DFT results

freestanding (110)-oriented monoclinic HfO₂ (P21/c) thin film with a thickness of 8 cation layers, after adsorption of 1 HF per 38 Å² on each of the two surfaces; one-shot HSE06 on r2SCAN+rVV10 orbitals and geometries (remark: this method missed its lab check; sensitive to the arrangement of H; the k-mesh can miss a band edge); ionisation energy (from the bulk band edge, mean of both faces): 8.49 eV